Compound	Symmetry	Case	Method	Remark	Result
tetragonal Ta3Mn	P4/mmm	Hf_Ta (13-fold site), substituted fraction x = 1/24	optB88-vdW	doubtful: it includes the strain energy of another functional's geometry	substitution energy 0.20 eV
rhombohedral SnSiS3	R3c	-	r²SCAN+rVV10	doubtful	volume 26.1 Å³ per atom
PdNi	P3m1	(11-20) surface, 6.6 Å film	PBEsol	-	surface energy 2.03 J/m²
HfTi2Te6	-	Bi_Ti in a sheet, substituted fraction x = 1/8	r2SCAN	-	work function 5.10 eV